DFT results

[HSE06] zinc-blende InP, interstitial hydrogen atom next to nitrogen at the phosphorus position (H_i–N_P), charge 0, spin 1/2, about C3v symmetry, nucleus: P with 4 In at 2.55 to 2.56 Å, 6.34 Å from the atom with the most spin, mean of 3 alike (remark: the isotropic part lacks core polarization): ³¹P isotropic hyperfine interaction a_iso = 49.6 MHz, axial hyperfine parameter b of phosphorus-31 (with A∥ = a + 2b) = 4.95 MHz